{"formula": "ScInO3 (10-11) surface", "sg": "R-3", "case": "13.2 Å film", "xc": "DFT-LDA", "electron affinity (EA) [eV]": 4.02}
{"formula": "In3PSb2 (11-20) surface", "sg": "P3m1", "case": "4.5 Å film", "xc": "DFT (PBE)", "electron affinity (EA) [eV]": 3.44}
{"formula": "indium monoarsenide", "case": "(10-10)-oriented film, about 8 Å thick, with Sb for the outermost As", "xc": "MS2", "electron affinity (EA) [eV]": 4.03}
{"formula": "In3Se2S", "sg": "Cm", "case": "nanosheet, 2 layers", "xc": "PBE+D3", "remark": "doubtful", "electron affinity (EA) [eV]": 4.47}
{"formula": "SnGePI", "case": "nanosheet", "xc": "DFT (PBEsol)", "electron affinity (EA) [eV]": 4.14}
{"formula": "rhombohedral tetraaluminium tricarbide (10-11) surface", "case": "11.5 Å film", "xc": "DFT (PBE)", "electron affinity (EA) [eV]": 2.78}
{"formula": "SiS2", "case": "(110) film, about 14 Å thick", "xc": "DFT (PBEsol)", "electron affinity (EA) [eV]": 4.34}
{"formula": "ScBiSb2Te6", "case": "neutral tellurium vacancy (site 2 of 6) in a sheet, 20-atom cell", "xc": "hybrid DFT (HSE06)", "remark": "doubtful", "electron affinity (EA) [eV]": 4.50}
{"formula": "strontium difluoride (001) surface", "sg": "Pnma", "case": "7.4 Å film", "xc": "DFT-LDA", "electron affinity (EA) [eV]": 0.37}
{"formula": "ordered Mg0.5Cd0.5S (11-20) surface", "sg": "P3m1", "case": "6.1 Å film", "xc": "DFT (PBEsol)", "electron affinity (EA) [eV]": 3.64}
{"formula": "Ge5Si", "sg": "Imm2", "case": "(010) surface, 6.1 Å film, hydrogen-capped", "xc": "DFT (PBE)", "electron affinity (EA) [eV]": 3.52}
{"formula": "PtSeTe", "sg": "P3m1", "case": "nanosheet, 1 layer", "xc": "rev-vdW-DF2", "remark": "doubtful", "electron affinity (EA) [eV]": 4.85}
{"formula": "ordered PbSe0.625S0.375", "case": "nanosheet", "xc": "hybrid DFT (HSE06)", "remark": "doubtful", "electron affinity (EA) [eV]": 4.46}
{"formula": "germanium(II) sulfide", "case": "substitutional lead on the germanium site in a sheet, 1 in 16", "xc": "DFT (PBEsol)", "remark": "doubtful", "electron affinity (EA) [eV]": 3.50}
{"formula": "beta-tin difluoride (001) surface", "case": "16.5 Å film", "xc": "HSE06@PBE", "remark": "doubtful: the cells may differ in a second way, such as a distortion that only some of them made, so their differences needn't come from the stated change", "electron affinity (EA) [eV]": 2.02}
{"formula": "BiSbTe3", "case": "sheet, under +3% of biaxial strain in its plane", "xc": "DFT-LDA", "electron affinity (EA) [eV]": 5.05}
{"formula": "yttrium(III) phosphate", "case": "(100)-oriented film, about 10 Å thick, with S for the outermost O", "xc": "DFT (r2SCAN)", "electron affinity (EA) [eV]": 2.46}
{"formula": "anti-CdCl2-type dicesium oxide (11-20) surface", "case": "4.1 Å film", "experiment": "Cs2O (R-3m): electron affinity 0.6 eV (n-type)", "xc": "DFT (PBE)", "electron affinity (EA) [eV]": 1.30}
{"formula": "orthorhombic zinc germanium dinitride (100) surface", "case": "8.3 Å film", "xc": "DFT (PBE)", "electron affinity (EA) [eV]": 4.41}
{"formula": "ordered MoSe1.5Te0.5", "case": "nanosheet", "xc": "hybrid DFT (HSE06)", "electron affinity (EA) [eV]": 3.75}
{"formula": "ordered In0.25Al0.75N (11-20) surface", "sg": "P3m1", "case": "8.0 Å film", "xc": "DFT (PBEsol)", "electron affinity (EA) [eV]": 3.98}
{"formula": "ordered Ge0.5Si0.5O2 (100) surface", "sg": "Cmmm", "case": "6.1 Å film", "xc": "DFT (PBEsol)", "electron affinity (EA) [eV]": 4.95}
{"formula": "alpha-cristobalite-like CO2", "sg": "P41212", "case": "(001) surface, 12.7 Å film", "xc": "DFT (PBE)", "electron affinity (EA) [eV]": 3.54}
{"formula": "Mg2BrCl3", "sg": "C2/m", "case": "sheet, 1 layer", "xc": "hybrid DFT (HSE06)", "electron affinity (EA) [eV]": 1.86}
{"formula": "Cu2CdSnO4 (010) surface", "sg": "C2/m", "case": "6.5 Å film", "xc": "DFT (PBEsol)", "electron affinity (EA) [eV]": 4.67}
{"formula": "ordered GaTe0.5Se0.5", "sg": "R3m", "case": "nanosheet, 1 layer", "xc": "PBEsol+D3(BJ)", "remark": "doubtful", "electron affinity (EA) [eV]": 3.91}
{"formula": "In4NPAs2 (11-20) surface", "sg": "R3m", "case": "6.1 Å film", "xc": "DFT (r2SCAN)", "electron affinity (EA) [eV]": 4.40}
{"formula": "RbGaF4", "case": "(100)-oriented film, about 7 Å thick (on the ordered crystal's own axes), with H for the outermost F", "xc": "DFT-LDA", "remark": "doubtful", "electron affinity (EA) [eV]": 1.62}
{"formula": "KNa2AsO4 (100) surface", "sg": "I-42m", "case": "11.5 Å film", "xc": "DFT-LDA", "electron affinity (EA) [eV]": 3.09}
{"formula": "SnGeSb4Te8", "sg": "C2/m", "case": "nanosheet, 1 layer", "xc": "rev-vdW-DF2", "electron affinity (EA) [eV]": 4.38}
{"formula": "chalcopyrite copper indium selenide (110) surface", "case": "6.1 Å film", "experiment": "CuInSe2 (chalcopyrite, I-42d): electron affinity 4.58 eV (300 K)", "xc": "PBE+D3", "electron affinity (EA) [eV]": 4.39}
{"formula": "ordered Zr0.5Ti0.5O2 (100) surface", "sg": "C2", "case": "9.7 Å film", "xc": "DFT (PBEsol)", "electron affinity (EA) [eV]": 4.53}